First-principles data

Zr4InAlC2 [P-6m2, #187] | r²SCAN | average Bader volume per Zr atom: 14.6 Å³ | average Bader volume per In atom: 29.1 Å³ | average Bader volume per Al atom: 26.3 Å³ | average Bader volume per C atom: 14.8 Å³
Y2Pd2In3 [C2/m] | r²SCAN | average Bader volume per Y atom: 17.0 Å³ | average Bader volume per Pd atom: 24.3 Å³ | average Bader volume per In atom: 24.2 Å³
BaCaAl4O8 [P-31m, #162] | r²SCAN | average Bader volume per Ba atom: 22.3 Å³ | average Bader volume per Ca atom: 12.1 Å³ | average Bader volume per Al atom: 3.5 Å³ | average Bader volume per O atom: 16.3 Å³
MoNiRu [P21/m, #11] | r²SCAN | average Bader volume per Mo atom: 13.3 Å³ | average Bader volume per Ni atom: 11.3 Å³ | average Bader volume per Ru atom: 14.9 Å³
Rb2Li2CeS4 [C2/m] | r²SCAN+rVV10 | average Bader volume per Rb atom: 27.9 Å³ | average Bader volume per Li atom: 3.5 Å³ | average Bader volume per Ce atom: 18.5 Å³ | average Bader volume per S atom: 34.7 Å³
Y2CrN4 [P21/m, #11] | r²SCAN | average Bader volume per Y atom: 13.1 Å³ | average Bader volume per Cr atom: 7.2 Å³ | average Bader volume per N atom: 15.0 Å³
Br-sodalite Na4Al3Si3O12Br | r²SCAN | average Bader volume per Na atom: 9.5 Å³ | average Bader volume per Al atom: 3.5 Å³ | average Bader volume per Si atom: 2.8 Å³ | average Bader volume per O atom: 19.8 Å³ | average Bader volume per Br atom: 55.3 Å³
ZnGeO3 [Amm2] | r²SCAN | average Bader volume per Zn atom: 10.4 Å³ | average Bader volume per Ge atom: 8.2 Å³ | average Bader volume per O atom: 15.9 Å³